Computed values

| Formula | Space group | System | Method | Remark | Result |
|---|---|---|---|---|---|
| tetragonal Cr8Al | No. 139 | [001] axis strained by +1%, remaining dimensions unchanged | r²SCAN | - | mean nearest-neighbour (NN) spacing 2.413 Å; shortest Cr–X distance (X in the first shell) 2.323 Å; longest center-to-vertex distance in the Cr coordination polyhedron 2.988 Å |
| C15 NpRu2 | - | - | r2SCAN+SOC | doubtful | computed bandgap energy 0.00 eV |
| orthorhombic BaYb2NiO5 | No. 71 | - | r²SCAN | 4f moments left out | largest atomic spin magnetic moment 1.640 μB |
| tetragonal Ba2FeO5 | No. 107 | ↑↑ spin arrangement | GGA-PBEsol | - | computed bandgap energy 0.00 eV |
| monoclinic HfSn2PtS8 | No. 12 | - | r²SCAN | doubtful | harmonic average of the effective mass of holes over crystal directions 0.979 mₑ |
| vacancy-ordered double perovskite Rb2SeBr6 | Fm-3m | +2.4% uniaxial strain along [111] | r²SCAN | - | strain energy 1.199 meV/atom; stress along the uniaxial loading direction (positive for tension) 0.508 GPa |
| trigonal Zr5Se8Te2 | No. 156 | - | r2SCAN+rVV10 | - | volume per atom 26.8 Å³ per atom |
| Ru7Al | Fm-3m | +4.5% shear strain between [110] and [001] | r²SCAN | - | shear stress 8.224 GPa |
| monoclinic In2Ga2P3Sb | No. 8 | +3% (010) biaxial strain | MACE-MPA-0 (machine-learned potential) | - | strain energy 14.62 meV/atom; avg. in-plane stress (+ = tension) 2.922 GPa |
| hexagonal potassium bismuthide | No. 194 | external pressure of 4 GPa | GGA-PBEsol | - | lowest zone-center optical phonon frequency (negative if imaginary) 15.07 cm-1 |
| monoclinic C13H10N4O5 | No. 5 | +3% (010) biaxial strain | optB86b-vdW | - | computed bandgap energy 1.90 eV |
| cubic Lu3GaO | No. 221 | - | GGA-PBEsol | - | volume per atom 18.5 Å³ per atom |
| cubic Pb2CdSeO6 | No. 225 | - | SevenNet-0 (machine-learned potential) | - | heat of formation -0.87 eV atom⁻¹ |
| Ca2PbCl6 | P-31m | - | SOGGA11-X | - | computed bandgap energy 6.67 eV |
| monoclinic Hf3TiS6Se2 | No. 12 | - | rev-vdW-DF2 | - | heat of formation -1.55 eV atom⁻¹ |
| orthorhombic SiCl2F3I | No. 64 | - | rVV10 | without LO-TO splitting | highest optical phonon frequency at Γ 958 cm-1 |